Simulation summary

* tetragonal WSi2 (space group I4/mmm, #139), self-supporting film (orientation (110), thickness 1.14 nm), slab of 5 atomic layers, ordered F adlayer (5.6 atoms/nm²) on the top surface, 300 K, transport along [1-1-1]: r2SCAN (remark: not checked against measurements; magnetic here, unlike the bulk, perhaps spuriously; functionals differ widely on its moments) ballistic conductance per unit width at E − E_F = -0.2 eV 5.38 G₀/nm, ballistic conductance per unit width at E − E_F = -0.1 eV 6.82 G₀/nm, ballistic conductance per unit width at E − E_F = +0.1 eV 5.47 G₀/nm, ballistic conductance per unit width at E − E_F = +0.2 eV 4.91 G₀/nm
* hexagonal TaN (space group P-6m2, #187), self-supporting film (orientation (10-10), thickness 3.05 nm), asymmetric slab of 24 atomic layers, Ta-terminated top surface, T = 300 K, transport along [1-210]: r2SCAN (remark: not checked against measurements) ballistic Landauer conductance per width 10.4 G₀/nm, Sharvin conductance per unit area 0.265 ×10¹⁵ S/m², bulk-normalized ballistic conductance per area 7.40, (σ/τ)/(σ/τ)_bulk at equal constant τ 7.54
* tetragonal TiAl (space group P4/mmm, #123), self-supporting film (orientation (110), thickness 2.95 nm), indices referred to the 4-atom cell, 21 layers, both surfaces Al-terminated, 300 K, current along [001]: RPBE on rescaled r2SCAN geometries (remark: not checked against measurements; functionals differ widely on its moments) ballistic conductance per unit width at E − E_F = -0.2 eV 24.8 G₀/nm, ballistic conductance per unit width at E − E_F = -0.1 eV 24.7 G₀/nm, ballistic conductance per unit width at E − E_F = +0.1 eV 25.3 G₀/nm, ballistic conductance per unit width at E − E_F = +0.2 eV 25.5 G₀/nm
* cubic CoSi (space group P2_13, #198), self-supporting film (orientation (111), thickness 0.76 nm), 12 atomic layers, inequivalent faces, top face Co-terminated and cut 0.71 Å above the next Si layer, ordered Cl overlayer of 3 atoms/nm² on the top face, T = 300 K, transport along [10-1]: RPBE on rescaled r2SCAN geometries (remark: not checked against measurements; functionals differ widely on its moments) ballistic conductance per unit width at E − E_F = -0.2 eV 2.14 G₀/nm, ballistic conductance per unit width at E − E_F = -0.1 eV 2.06 G₀/nm, ballistic conductance per unit width at E − E_F = +0.1 eV 3.03 G₀/nm, ballistic conductance per unit width at E − E_F = +0.2 eV 2.04 G₀/nm
* Os (space group P63/mmc), free-standing 1.08 nm thick (0001) film, 5 atomic layers, with 7.7 H atoms/nm² adsorbed in an ordered layer on the top face, 300 K, current along [1-100]: r2SCAN (remark: not checked against measurements) ballistic conductance per unit width at E − E_F = -0.2 eV 17.4 G₀/nm, ballistic conductance per unit width at E − E_F = -0.1 eV 18.7 G₀/nm, ballistic conductance per unit width at E − E_F = +0.1 eV 18.7 G₀/nm, ballistic conductance per unit width at E − E_F = +0.2 eV 19.0 G₀/nm
* cubic AuAl2 (space group Fm-3m, #225), self-supporting film (orientation (110), thickness 2.34 nm), 11 atomic layers thick, [1-10] transport direction, T = 300 K: r2SCAN (remark: not checked against measurements) ballistic conductance per unit width at E − E_F = -0.2 eV 20.0 G₀/nm, ballistic conductance per unit width at E − E_F = -0.1 eV 19.6 G₀/nm, ballistic conductance per unit width at E − E_F = +0.1 eV 19.0 G₀/nm, ballistic conductance per unit width at E − E_F = +0.2 eV 18.9 G₀/nm
* Pt2Si (space group I4/mmm), free-standing 1.29 nm thick (001) film, 9 atomic layers, both faces Si-terminated, 300 K, current along [110]: PBEsol on rescaled r2SCAN geometries (remark: not checked against measurements) ballistic conductance per unit width at E − E_F = -0.2 eV 8.77 G₀/nm, ballistic conductance per unit width at E − E_F = -0.1 eV 8.77 G₀/nm, ballistic conductance per unit width at E − E_F = +0.1 eV 6.78 G₀/nm, ballistic conductance per unit width at E − E_F = +0.2 eV 6.92 G₀/nm
* Al3Zr (space group I4/mmm), free-standing 0.83 nm thick (101) film, D023 structure, 17 atomic layers, both faces Al-terminated and cut 0.49 Å above the next Al layer, 300 K, current along [1-1-1]: r2SCAN (remark: not checked against measurements) ballistic conductance per unit width at E − E_F = -0.2 eV 3.48 G₀/nm, ballistic conductance per unit width at E − E_F = -0.1 eV 3.35 G₀/nm, ballistic conductance per unit width at E − E_F = +0.1 eV 3.50 G₀/nm, ballistic conductance per unit width at E − E_F = +0.2 eV 3.89 G₀/nm
* cubic ScAl (space group Pm-3m, #221), self-supporting film (orientation (111), thickness 1.85 nm), 19-atomic-layer slab, Al termination on both surfaces, 300 K, current ∥ [10-1]: r2SCAN (remark: not checked against measurements) ballistic conductance per unit width at E − E_F = -0.2 eV 6.49 G₀/nm, ballistic conductance per unit width at E − E_F = -0.1 eV 6.26 G₀/nm, ballistic conductance per unit width at E − E_F = +0.1 eV 4.52 G₀/nm, ballistic conductance per unit width at E − E_F = +0.2 eV 5.52 G₀/nm
* cubic Au (space group Fm-3m, #225), self-supporting film (orientation (111), thickness 0.71 nm), slab of 3 atomic layers, ordered Cl adlayer (6.8 atoms/nm²) on the top surface, 300 K, transport along [10-1]: PBEsol + non-self-consistent spin-orbit coupling on rescaled r2SCAN geometries (remark: not checked against measurements; the adsorbed atoms are so close that they probably repel and overlap) ballistic Landauer conductance per width 6.08 G₀/nm, Sharvin conductance per unit area 0.666 ×10¹⁵ S/m², bulk-normalized ballistic conductance per area 0.727, (σ/τ)/(σ/τ)_bulk at equal constant τ 0.455, ballistic conductance ratio G/G_clean (same crystallographic direction) 0.665
* cubic PtAl (space group P2_13, #198), self-supporting film (orientation (100), thickness 0.73 nm), thickness: 6 atomic layers, both terminations: Al/Pt, cut 0.92 Å above the next Al/Pt layer, top-face adsorbate: O (ordered, 4.2 atoms/nm²), T: 300 K, current: in-plane <100> axis of lower conductance: PBEsol + non-self-consistent spin-orbit coupling on rescaled r2SCAN geometries (remark: not checked against measurements) ballistic conductance per unit width at E − E_F = -0.2 eV 3.12 G₀/nm, ballistic conductance per unit width at E − E_F = -0.1 eV 2.76 G₀/nm, ballistic conductance per unit width at E − E_F = +0.1 eV 2.33 G₀/nm, ballistic conductance per unit width at E − E_F = +0.2 eV 2.14 G₀/nm
* NiSi (space group Pnma), free-standing 0.67 nm thick (010) film, 4 atomic layers, with 3.5 Cl atoms/nm² adsorbed in an ordered layer on the top face, 300 K, current along [001]: RPBE on rescaled r2SCAN geometries (remark: not checked against measurements) ballistic Landauer conductance per width 2.85 G₀/nm, Sharvin conductance per unit area 0.326 ×10¹⁵ S/m², bulk-normalized ballistic conductance per area 0.665, (σ/τ)/(σ/τ)_bulk at equal constant τ 0.326, ballistic conductance ratio G/G_clean (same crystallographic direction) 0.714
* PtSi (space group Pnma), free-standing 1.68 nm thick (100) film, 24 atomic layers, both faces Si-terminated and cut 0.96 Å above the next Pt layer, 300 K, current along [010]: PBEsol + non-self-consistent spin-orbit coupling on rescaled r2SCAN geometries (remark: not checked against measurements) ballistic conductance per unit width at E − E_F = -0.2 eV 8.97 G₀/nm, ballistic conductance per unit width at E − E_F = -0.1 eV 7.82 G₀/nm, ballistic conductance per unit width at E − E_F = +0.1 eV 7.06 G₀/nm, ballistic conductance per unit width at E − E_F = +0.2 eV 7.35 G₀/nm
* tetragonal CuAl2 (space group I4/mcm, #140), self-supporting film (orientation (101), thickness 0.75 nm), 12 atomic planes, both sides ending in Al 0.34 Å above the adjacent Cu plane as cut, ordered N overlayer adsorbed on the upper side at 4.3 atoms nm⁻², current in the [1-1-1] direction at 300 K: r2SCAN (remark: not checked against measurements; partly reconstructed from the ideal cut) ballistic conductance per unit width at E − E_F = -0.2 eV 5.14 G₀/nm, ballistic conductance per unit width at E − E_F = -0.1 eV 4.58 G₀/nm, ballistic conductance per unit width at E − E_F = +0.1 eV 4.26 G₀/nm, ballistic conductance per unit width at E − E_F = +0.2 eV 4.41 G₀/nm
* Re (space group P63/mmc), free-standing 1.9 nm thick (10-11) film, 18 atomic layers, both faces Re-terminated and cut 0.35 Å above the next layer, 300 K, current along [11-2-3]: PBEsol + non-self-consistent spin-orbit coupling on rescaled r2SCAN geometries (remark: not checked against measurements) ballistic conductance per unit width at E − E_F = -0.2 eV 15.0 G₀/nm, ballistic conductance per unit width at E − E_F = -0.1 eV 13.7 G₀/nm, ballistic conductance per unit width at E − E_F = +0.1 eV 11.0 G₀/nm, ballistic conductance per unit width at E − E_F = +0.2 eV 12.4 G₀/nm
* cubic OsAl (space group Pm-3m, #221), self-supporting film (orientation (111), thickness 0.43 nm), 5-atomic-layer slab, Al termination on both surfaces, 300 K, current ∥ [10-1]: r2SCAN (remark: not checked against measurements; magnetic here, unlike the bulk, perhaps spuriously; functionals differ widely on its moments) ballistic Landauer conductance per width 5.38 G₀/nm, Sharvin conductance per unit area 0.963 ×10¹⁵ S/m², bulk-normalized ballistic conductance per area 0.709, (σ/τ)/(σ/τ)_bulk at equal constant τ 0.435, percentage of ballistic conductance carried by majority-spin electrons 44 %
* trigonal Pt2Al3 (space group P-3m1, #164), self-supporting film (orientation (01-12), thickness 0.63 nm), 9 atomic layers thick, [2-1-10] transport direction, T = 300 K: PBEsol on rescaled r2SCAN geometries (remark: not checked against measurements) ballistic conductance per unit width at E − E_F = -0.2 eV 4.75 G₀/nm, ballistic conductance per unit width at E − E_F = -0.1 eV 4.80 G₀/nm, ballistic conductance per unit width at E − E_F = +0.1 eV 3.94 G₀/nm, ballistic conductance per unit width at E − E_F = +0.2 eV 3.59 G₀/nm
* hexagonal TaSi2 (space group P6_222, #180), self-supporting film (orientation (0001), thickness 2.4 nm), 11 atomic layers thick, [10-10] transport direction, T = 300 K: r2SCAN (remark: not checked against measurements) ballistic conductance per unit width at E − E_F = -0.2 eV 11.5 G₀/nm, ballistic conductance per unit width at E − E_F = -0.1 eV 12.1 G₀/nm, ballistic conductance per unit width at E − E_F = +0.1 eV 11.4 G₀/nm, ballistic conductance per unit width at E − E_F = +0.2 eV 11.7 G₀/nm
* orthorhombic TiSi2 (space group Fddd, #70), self-supporting film (orientation (111), thickness 0.87 nm), shortest axis a, longest axis c, slab of 14 atomic planes terminated by Si on both sides, cut 0.28 Å above the next Si plane, top face carrying an ordered N layer at 4.4 atoms nm⁻², at 300 K with current in the [1-10] direction: PBEsol on rescaled r2SCAN geometries (remark: not checked against measurements) ballistic Landauer conductance per width 4.78 G₀/nm, Sharvin conductance per unit area 0.429 ×10¹⁵ S/m², bulk-normalized ballistic conductance per area 0.687, (σ/τ)/(σ/τ)_bulk at equal constant τ 0.327
* cubic Nb (space group Im-3m, #229), self-supporting film (orientation (111), thickness 1.82 nm), 19 atomic layers thick, [1-21] transport direction, T = 300 K: r2SCAN (remark: not checked against measurements; magnetic here, unlike the bulk, perhaps spuriously; functionals differ widely on its moments) ballistic conductance per unit width at E − E_F = -0.2 eV 19.0 G₀/nm, ballistic conductance per unit width at E − E_F = -0.1 eV 16.4 G₀/nm, ballistic conductance per unit width at E − E_F = +0.1 eV 13.8 G₀/nm, ballistic conductance per unit width at E − E_F = +0.2 eV 12.5 G₀/nm
* tetragonal TaP (space group I4_1md, #109), self-supporting film (orientation (001), thickness 0.57 nm), 4-atomic-layer asymmetric slab, ordered F adsorption on the Ta-terminated top side at 9 × 10¹⁴ atoms/cm², 300 K, conduction along the low-conductance in-plane <100> axis: PBEsol on rescaled r2SCAN geometries (remark: not checked against measurements) ballistic conductance per unit width at E − E_F = -0.2 eV 2.74 G₀/nm, ballistic conductance per unit width at E − E_F = -0.1 eV 2.49 G₀/nm, ballistic conductance per unit width at E − E_F = +0.1 eV 2.77 G₀/nm, ballistic conductance per unit width at E − E_F = +0.2 eV 2.50 G₀/nm
* orthorhombic ZrSi2 (space group Cmcm, #63), self-supporting film (orientation (010), thickness 3.96 nm), 26 atomic layers thick, terminated on each side by Si 2.14 Å above the next Zr plane before relaxation, current in the [001] direction at 300 K: PBEsol + non-self-consistent spin-orbit coupling on rescaled r2SCAN geometries (remark: not checked against measurements) ballistic Landauer conductance per width 19.3 G₀/nm, Sharvin conductance per unit area 0.380 ×10¹⁵ S/m², bulk-normalized ballistic conductance per area 1.01, (σ/τ)/(σ/τ)_bulk at equal constant τ 0.890
* hexagonal NbSi2 (space group P6_222, #180), self-supporting film (orientation (0001), thickness 1.1 nm), 5 atomic layers thick, [10-10] transport direction, T = 300 K: PBEsol on rescaled r2SCAN geometries (remark: not checked against measurements) ballistic conductance per unit width at E − E_F = -0.2 eV 7.42 G₀/nm, ballistic conductance per unit width at E − E_F = -0.1 eV 7.51 G₀/nm, ballistic conductance per unit width at E − E_F = +0.1 eV 6.72 G₀/nm, ballistic conductance per unit width at E − E_F = +0.2 eV 6.63 G₀/nm
* tetragonal W2N (space group I4_1/amd, #141), self-supporting film (orientation (001), thickness 0.79 nm), 12 atomic layers, both faces W-terminated and cut 0.14 Å above the next N layer, T = 300 K, current along the less conductive in-plane <100> axis: PBEsol on rescaled r2SCAN geometries (remark: not checked against measurements) ballistic conductance per unit width at E − E_F = -0.2 eV 6.59 G₀/nm, ballistic conductance per unit width at E − E_F = -0.1 eV 6.56 G₀/nm, ballistic conductance per unit width at E − E_F = +0.1 eV 4.64 G₀/nm, ballistic conductance per unit width at E − E_F = +0.2 eV 5.18 G₀/nm